Calculated properties

Task: estimate the r²SCAN+rVV10 result for an antiparallel bilayer of Bi2Se3 with its upper layer shifted 1/6 of the cell's long diagonal from AbCaB BaCbA stacking (sites lettered from the bottom, anions in capitals, AbCaB CbAcB is at 1/3) (remark: not checked against measurements).
Answer: energy relative to AbCaB CbAcB stacking 75.17 meV per unit cell, interlayer spacing between the facing atomic planes 3.385 Å and electrostatic potential step (vacuum above minus below) 0.6 mV